Simulation summary

Sc4C2SSe (11-20) [#187], 6.9 Å thick film by r2SCAN+SOC → electron affinity χ 3.13 eV